Calculated properties

## C6H4Ag2AsNO6 [P21]
r²SCAN+rVV10 results
energy above the ground-state hull: 433 meV per atom
cohesive energy: 4.68 eV per atom
density: 3.36 g/cm3